First-principles data

1. La6In5Al (Immm): DFT (r2SCAN) average QTAIM charge of La 1.17 e, average QTAIM charge of In -1.16 e, average QTAIM charge of Al -1.24 e
2. Mn$_{12}$N$_5$ (P$\bar{3}$1m): DFT (r2SCAN) average QTAIM charge of Mn 0.68 e, average QTAIM charge of N -1.63 e
3. Y4InSe3 (Cmmm): r²SCAN+rVV10 average QTAIM charge of Y 1.68 e, average QTAIM charge of In -1.94 e, average QTAIM charge of Se -1.59 e
4. RbK2LaI6 (R3): r²SCAN+rVV10 average QTAIM charge of Rb 0.83 e, average QTAIM charge of K 0.84 e, average QTAIM charge of La 1.91 e, average QTAIM charge of I -0.74 e
5. YAgGe$_2$ (P2$_1$/m): DFT (r2SCAN) average QTAIM charge of Y 1.68 e, average QTAIM charge of Ag -0.26 e, average QTAIM charge of Ge -0.71 e
6. Na$_4$MgGe$_2$S$_6$ (C2): DFT (r2SCAN) average QTAIM charge of Na 0.87 e, average QTAIM charge of Mg 1.71 e, average QTAIM charge of Ge 1.08 e, average QTAIM charge of S -1.22 e
7. In$_3$(BF$_4$)F$_2$ (Cmcm): r²SCAN+rVV10 average QTAIM charge of In 0.89 e, average QTAIM charge of B 2.52 e, average QTAIM charge of F -0.86 e
8. K$_4$HgBr$_6$ (P4/mnc): r²SCAN+rVV10 average QTAIM charge of K 0.84 e, average QTAIM charge of Hg 0.68 e, average QTAIM charge of Br -0.68 e